Cs2SnPbSe6 in P1, (001) in-plane biaxial strain of -2%
functional: DFT (r2SCAN)
CBM effective mass: 0.61 m0

ordered Mg0.5Hg0.5GeP2 in I-4, uniaxial strain ∥ [001]: +1.2%
functional: TM
CBM effective mass: 0.14 m0

Ca2MgO3 in P-3m1
functional: WC
CBM effective mass: 0.66 m0

InGaSSe in Pmn21
functional: DFT (PBEsol)
remark: doubtful: it relaxed to a cell whose proportions differ from the given one's by over 8%
CBM effective mass: 0.21 m0

C10H2I2O2S2 in P21/c, at 3 GPa
functional: r2SCAN+D4
CBM effective mass: 2.22 m0

IBrCl2 in P-1
functional: HISS+SOC
CBM effective mass: 0.61 m0

PbB2Se4 in I422
functional: AM05
CBM effective mass: 0.31 m0

ordered MgSe0.5S0.5 in P-4m2
functional: DFT (PBEsol)
CBM effective mass: 0.23 m0

Mg2SO4 in P2/c
functional: r2SCAN+D3(BJ)
remark: doubtful
CBM effective mass: 0.57 m0

Tl2AgRhCl6 in Fm-3m
functional: SCAN
CBM effective mass: 0.43 m0

KRbCd2Ir2Cl12 in C2
functional: DFT (r2SCAN)
remark: doubtful
CBM effective mass: 4.28 m0

wolframite-type magnesium wolframate
functional: DFT (r2SCAN)
CBM effective mass: 2.33 m0

Sr2Bi2O2Se3 in C2/m, (001) in-plane biaxial strain of +3%
functional: DFT (PBEsol)
remark: doubtful
CBM effective mass: 0.29 m0

CSe2 in P42/mnm, at 1 GPa
functional: optB86b-vdW
remark: doubtful
CBM effective mass: 1.05 m0

Li2SOH2 in P1, P1-type order, 58% pairs of dissimilar atoms
functional: DFT (r2SCAN)
CBM effective mass: 0.58 m0

SnZrO3 in Amm2, (010) in-plane biaxial strain of -0.5%
functional: GLLB-SC
CBM effective mass: 0.40 m0

Zn2MoO5 in C2
functional: DFT (PBEsol)
remark: doubtful: two programs disagree under PBEsol
CBM effective mass: 2.11 m0

ordered MgS0.5Se0.25Te0.25 in P4/mmm
functional: DFT (PBEsol)
CBM effective mass: 0.29 m0

Fr2KInCl6 in Fm-3m
functional: SCAN
CBM effective mass: 0.53 m0

C5H9Br4Hg2NO2 in P1, on the lattice of C5H9Cl4Hg2NO2
functional: rVV10
CBM effective mass: 0.69 m0

Bi3SbS3 in P21/m, +2% biaxial strain in (100), no Poisson relaxation
functional: DFT (r2SCAN)
CBM effective mass: 0.20 m0

BaSrTl2I6 in R3, +4.5% uniaxial strain along [0001]
functional: SCAN
CBM effective mass: 1.00 m0

Ac2SeTeBr2 in P-3m1
functional: DFT (r2SCAN)
CBM effective mass: 0.34 m0

Ga3Al3Sb2PAs3 in Cm
functional: SCAN
remark: doubtful
CBM effective mass: 0.22 m0